Simulation summary

compound  case  functional  remark  ⁷¹Ga NMR quadrupolar coupling parameter C_Q [MHz]
InGaZnO<sub>4</sub> (amorphous, low density, 4.75 g/cm³)  Ga atom (bonded to 4 O at 1.78 to 1.86 Å), sample 3, generated by quenching, no defect introduced  r²SCAN with semicore states  such values missed their lab check; a learned potential made the glass  -14.1